Relaxed structures from a DFT study of WCl5 adsorbed on bare Ni(111)

They can include metastable forms and reference structures, such as a clean host or a free molecule. Learned potentials proposed many of the starting structures, and made any amorphous part.

A slab (Cl5Ni64W, net moment 50.4 μB), relaxed in r2SCAN+rVV10 with the first 32 atoms held:
70
Lattice="9.8011 0 0 -4.9006 8.488 0 0 0 27" pbc="T T F"
Ni 0 1.415 5
Ni 2.45 1.415 5
Ni 4.901 1.415 5
Ni 7.351 1.415 5
Ni -1.225 3.537 5
Ni 1.225 3.537 5
Ni 3.675 3.537 5
Ni 6.126 3.537 5
Ni -2.45 5.659 5
Ni 0 5.659 5
Ni 2.45 5.659 5
Ni 4.901 5.659 5
Ni -3.675 7.781 5
Ni -1.225 7.781 5
Ni 1.225 7.781 5
Ni 3.675 7.781 5
Ni 1.225 0.707 7.001
Ni 3.675 0.707 7.001
Ni 6.126 0.707 7.001
Ni 8.576 0.707 7.001
Ni 0 2.829 7.001
Ni 2.45 2.829 7.001
Ni 4.901 2.829 7.001
Ni 7.351 2.829 7.001
Ni -1.225 4.951 7.001
Ni 1.225 4.951 7.001
Ni 3.675 4.951 7.001
Ni 6.126 4.951 7.001
Ni -2.45 7.073 7.001
Ni 0 7.073 7.001
Ni 2.45 7.073 7.001
Ni 4.901 7.073 7.001
Ni -1.208 2.133 9.021
Ni 1.236 2.113 8.983
Ni 3.687 2.112 8.982
Ni 6.133 2.133 9.02
Ni 0.003 4.244 8.982
Ni 2.459 4.238 8.975
Ni 4.918 4.245 8.982
Ni 7.363 4.218 8.967
Ni -3.678 6.373 8.983
Ni -1.201 6.372 8.984
Ni 1.223 6.353 9.013
Ni 3.698 6.354 9.014
Ni -4.885 8.483 8.99
Ni -2.44 8.46 9.03
Ni 0.006 8.481 8.988
Ni 2.461 8.481 8.991
Ni -2.435 5.656 10.843
Ni 1.271 3.511 10.95
Ni 3.663 3.512 10.947
Ni 0.011 1.416 10.965
Ni 2.468 1.426 10.958
Ni 4.924 1.416 10.961
Ni 7.37 1.397 10.98
Ni -1.2 3.522 11.034
Ni 6.136 3.52 11.033
Ni 0.041 5.628 11.03
Ni 2.468 5.647 10.967
Ni 4.892 5.633 11.027
Ni 1.268 7.776 10.969
Ni 3.671 7.777 10.971
Ni -3.678 7.783 11.098
Ni -1.185 7.782 11.092
Cl 5.582 4.63 13.043
W -2.418 6.416 13.034
Cl -0.634 4.624 13.057
Cl -4.116 8.1 13.3
Cl -0.711 8.091 13.286
Cl -2.431 6.058 15.338

A slab (Cl5Ni64W, net moment 50.6 μB), relaxed in r2SCAN+rVV10 with the first 32 atoms held:
70
Lattice="9.8011 0 0 -4.9006 8.488 0 0 0 27" pbc="T T F"
Ni 0 1.415 5
Ni 2.45 1.415 5
Ni 4.901 1.415 5
Ni 7.351 1.415 5
Ni -1.225 3.537 5
Ni 1.225 3.537 5
Ni 3.675 3.537 5
Ni 6.126 3.537 5
Ni -2.45 5.659 5
Ni 0 5.659 5
Ni 2.45 5.659 5
Ni 4.901 5.659 5
Ni -3.675 7.781 5
Ni -1.225 7.781 5
Ni 1.225 7.781 5
Ni 3.675 7.781 5
Ni 1.225 0.707 7.001
Ni 3.675 0.707 7.001
Ni 6.126 0.707 7.001
Ni 8.576 0.707 7.001
Ni 0 2.829 7.001
Ni 2.45 2.829 7.001
Ni 4.901 2.829 7.001
Ni 7.351 2.829 7.001
Ni -1.225 4.951 7.001
Ni 1.225 4.951 7.001
Ni 3.675 4.951 7.001
Ni 6.126 4.951 7.001
Ni -2.45 7.073 7.001
Ni 0 7.073 7.001
Ni 2.45 7.073 7.001
Ni 4.901 7.073 7.001
Ni -0.002 0.01 9.034
Ni 4.924 0.012 9.031
Ni -1.204 2.121 8.956
Ni 1.229 2.108 8.983
Ni 3.693 2.111 8.984
Ni 6.128 2.121 8.959
Ni 0.001 4.244 8.994
Ni 2.462 4.237 8.991
Ni 4.921 4.242 8.993
Ni 7.362 4.216 9.044
Ni -3.668 6.36 8.983
Ni -1.212 6.36 8.981
Ni 1.234 6.37 8.994
Ni 3.69 6.371 8.993
Ni -2.439 8.48 8.997
Ni 2.461 8.452 9.004
Ni 7.371 1.401 10.84
Ni 0.033 1.415 11.025
Ni 2.469 1.396 10.96
Ni 4.906 1.422 11.025
Ni -1.208 3.524 11.042
Ni 1.272 3.539 10.95
Ni 3.667 3.541 10.953
Ni 6.143 3.523 11.042
Ni 0.008 5.637 10.956
Ni 2.469 5.619 10.952
Ni 4.931 5.637 10.959
Ni -2.432 5.651 10.98
Ni -3.631 7.761 10.978
Ni -1.233 7.765 10.976
Ni 1.221 7.756 11.098
Ni 3.717 7.75 11.106
W 7.352 0.666 13.035
Cl -0.615 2.434 13.049
Cl 5.54 2.44 13.067
Cl 0.76 7.471 13.299
Cl 4.134 7.456 13.311
Cl 7.377 1.046 15.335

A slab (Cl5Ni64W, net moment 39.3 μB), relaxed in rev-vdW-DF2 with the first 32 atoms held:
70
Lattice="9.8913 0 0 -4.9457 8.5661 0 0 0 27.2484" pbc="T T F"
Ni 0 1.428 5.046
Ni 2.472 1.428 5.046
Ni 4.946 1.428 5.046
Ni 7.419 1.428 5.046
Ni -1.236 3.57 5.046
Ni 1.236 3.57 5.046
Ni 3.709 3.57 5.046
Ni 6.182 3.57 5.046
Ni -2.473 5.711 5.046
Ni 0 5.711 5.046
Ni 2.473 5.711 5.046
Ni 4.946 5.711 5.046
Ni -3.709 7.853 5.046
Ni -1.236 7.853 5.046
Ni 1.236 7.853 5.046
Ni 3.709 7.853 5.046
Ni 1.236 0.714 7.065
Ni 3.709 0.714 7.065
Ni 6.182 0.714 7.065
Ni 8.655 0.714 7.065
Ni 0 2.855 7.065
Ni 2.472 2.855 7.065
Ni 4.946 2.855 7.065
Ni 7.419 2.855 7.065
Ni -1.236 4.997 7.065
Ni 1.236 4.997 7.065
Ni 3.709 4.997 7.065
Ni 6.182 4.997 7.065
Ni -2.473 7.138 7.065
Ni 0 7.138 7.065
Ni 2.473 7.138 7.065
Ni 4.946 7.138 7.065
Ni 2.465 0.004 9.047
Ni 4.977 0 9.07
Ni -1.227 2.136 9.072
Ni 1.258 2.132 9.098
Ni 3.717 2.126 9.076
Ni 6.178 2.129 9.095
Ni -2.464 4.293 9.095
Ni 0.011 4.285 9.085
Ni 2.475 4.282 9.062
Ni 4.956 4.277 9.057
Ni -3.692 6.426 9.076
Ni -1.221 6.397 9.07
Ni 1.225 6.431 9.126
Ni 3.712 6.423 9.062
Ni -4.927 8.552 9.098
Ni 2.476 8.555 9.085
Ni 3.72 3.593 11.04
Ni 4.93 5.689 11.04
Ni -1.23 7.848 10.951
Ni 0.008 1.422 11.071
Ni 2.48 1.433 11.133
Ni 7.446 1.438 11.062
Ni 4.96 1.462 11.136
Ni -1.232 3.54 11.062
Ni 1.255 3.555 11.059
Ni 6.19 3.564 11.059
Ni -2.495 5.681 11.136
Ni 2.509 5.69 11.052
Ni -3.711 7.843 11.134
Ni 3.731 7.843 11.059
Ni 0.005 5.685 11.226
Ni 1.26 7.86 11.226
Cl 3.769 1.269 13.125
Cl -2.924 6.808 13.125
W -0.491 7.421 13.136
Cl 0.087 5.119 13.414
Cl 1.791 8.072 13.414
Cl -0.816 7.609 15.45

A slab (Cl5Ni64W, net moment 40.2 μB), relaxed in vdW-DF2 with the first 32 atoms held:
70
Lattice="10.2343 0 0 -5.1172 8.8632 0 0 0 28.1934" pbc="T T F"
Ni 0 1.478 5.221
Ni 2.558 1.478 5.221
Ni 5.118 1.478 5.221
Ni 7.676 1.478 5.221
Ni -1.279 3.693 5.221
Ni 1.279 3.693 5.221
Ni 3.837 3.693 5.221
Ni 6.397 3.693 5.221
Ni -2.558 5.909 5.221
Ni 0 5.909 5.221
Ni 2.558 5.909 5.221
Ni 5.118 5.909 5.221
Ni -3.837 8.125 5.221
Ni -1.279 8.125 5.221
Ni 1.279 8.125 5.221
Ni 3.837 8.125 5.221
Ni 1.279 0.738 7.31
Ni 3.837 0.738 7.31
Ni 6.397 0.738 7.31
Ni 8.955 0.738 7.31
Ni 0 2.954 7.31
Ni 2.558 2.954 7.31
Ni 5.118 2.954 7.31
Ni 7.676 2.954 7.31
Ni -1.279 5.17 7.31
Ni 1.279 5.17 7.31
Ni 3.837 5.17 7.31
Ni 6.397 5.17 7.31
Ni -2.558 7.386 7.31
Ni 0 7.386 7.31
Ni 2.558 7.386 7.31
Ni 5.118 7.386 7.31
Ni -1.273 2.212 9.375
Ni 1.302 2.204 9.412
Ni 3.842 2.201 9.381
Ni 6.385 2.202 9.409
Ni -2.553 4.448 9.409
Ni 0.007 4.443 9.4
Ni 2.553 4.434 9.367
Ni 5.124 4.428 9.361
Ni -1.265 6.625 9.4
Ni 3.832 6.65 9.367
Ni -3.823 6.65 9.382
Ni -5.095 8.849 9.412
Ni -2.558 8.862 9.375
Ni 0.026 8.861 9.4
Ni 2.551 8.851 9.4
Ni 1.256 6.661 9.46
Ni 7.702 1.496 11.431
Ni -1.283 3.66 11.431
Ni 1.292 3.678 11.427
Ni 3.837 3.731 11.406
Ni 6.395 3.693 11.434
Ni 2.587 5.892 11.426
Ni 5.083 5.89 11.406
Ni -1.253 8.109 11.381
Ni 3.857 8.12 11.427
Ni -0.001 1.478 11.45
Ni 2.552 1.488 11.507
Ni 5.126 1.532 11.511
Ni -2.602 5.873 11.511
Ni -3.851 8.124 11.507
Ni -0.001 5.88 11.658
Ni 1.304 8.139 11.658
Cl 3.917 1.344 13.647
Cl -3.044 7.014 13.647
W -0.54 7.698 13.674
Cl 0.053 5.348 13.972
Cl 1.791 8.358 13.972
Cl -0.913 7.913 16.016
